First-principles data

Ti7Nb6 (R-3m) was studied in DFT-r2SCAN, where its ρ_calc equals 6.312 g cm⁻³, its avg. NN distance rNN equals 2.729 Å, its cell parameter a equals 5.278 Å, its unit cell dimension c equals 29.20 Å and its mean bond length between the Nb site and its 12 nearest neighbours equals 2.898 Å.
Within DFT-r2SCAN, Hf3TiBi2As2 (P-6m2) is found to have a ρ_calc of 10.96 g cm⁻³, an avg. NN distance rNN of 2.713 Å, a cell parameter a of 3.904 Å and a unit cell dimension c of 26.43 Å.
Within DFT-r2SCAN, Ag2AlLaPb (I41/amd, no. 141) is found to have a ρ_calc of 8.247 g cm⁻³, an avg. NN distance rNN of 2.786 Å, a cell parameter a of 6.533 Å and a unit cell dimension c of 22.22 Å.
C4MoSi2Zr (P3m1, no. 156) was studied in DFT-PBEsol, where its ρ_calc equals 4.934 g cm⁻³, its avg. NN distance rNN equals 1.942 Å, its cell parameter a equals 3.207 Å, its unit cell dimension c equals 22.02 Å and its mean bond length between the Zr site and its 4 nearest neighbours equals 2.134 Å.
Rh7Zn (Fm-3m, no. 225) was studied in DFT-r2SCAN, where its ρ_calc equals 11.93 g cm⁻³, its avg. NN distance rNN equals 2.684 Å, its cell parameter a equals 7.590 Å and its mean bond length between the Zn site and its 12 nearest neighbours equals 2.684 Å.
AsP3Sb4Y8 (I4/mmm, no. 139) was studied in DFT-r2SCAN, where its ρ_calc equals 5.300 g cm⁻³, its avg. NN distance rNN equals 2.980 Å, its cell parameter a equals 8.455 Å, its unit cell dimension c equals 11.97 Å and its mean bond length between the Y site and its 6 nearest neighbours equals 2.991 Å.
Au5Co4 (I4/mmm, no. 139) was studied in DFT-PBEsol, where its ρ_calc equals 15.67 g cm⁻³, its avg. NN distance rNN equals 2.536 Å, its cell parameter a equals 8.660 Å, its unit cell dimension c equals 3.449 Å and its mean bond length between the Co site and its 12 nearest neighbours equals 2.728 Å.
Within DFT-r2SCAN, InSc2Te (R-3m, no. 166) is found to have a ρ_calc of 5.463 g cm⁻³, an avg. NN distance rNN of 2.940 Å, a cell parameter a of 3.930 Å, a unit cell dimension c of 22.66 Å and a mean bond length between the Te site and its 6 nearest neighbours of 2.927 Å.
Within DFT-PBEsol, Cd4Co (Ibam, no. 72) is found to have a ρ_calc of 8.865 g cm⁻³, an avg. NN distance rNN of 2.641 Å, a cell parameter a of 6.803 Å, a unit-cell parameter b of 12.18 Å, a unit cell dimension c of 4.599 Å and a mean bond length between the Cd site and its 2 nearest neighbours of 2.726 Å.
Ba2Na4S5SeSn2Te2 (Cm, no. 8) was studied in DFT-PBEsol, where its ρ_calc equals 4.209 g cm⁻³, its avg. NN distance rNN equals 2.657 Å, its cell parameter a equals 11.00 Å, its unit-cell parameter b equals 9.665 Å, its unit cell dimension c equals 8.150 Å and its conventional unit cell angle β equals 90.45 °.
Cd4Ge2La2Ni (I4/mmm, no. 139) was studied in DFT-r2SCAN, where its ρ_calc equals 7.351 g cm⁻³, its avg. NN distance rNN equals 2.850 Å, its cell parameter a equals 4.400 Å, its unit cell dimension c equals 21.73 Å and its mean bond length between the Cd site and its 11 nearest neighbours equals 3.055 Å.
Within DFT-r2SCAN, Ge4Si4Ta2TiZr (Pmm2, no. 25) is found to have a ρ_calc of 7.526 g cm⁻³, an avg. NN distance rNN of 2.622 Å, a cell parameter a of 3.467 Å, a unit-cell parameter b of 6.928 Å, a unit cell dimension c of 8.305 Å and a mean bond length between the Si site and its 8 nearest neighbours of 2.568 Å.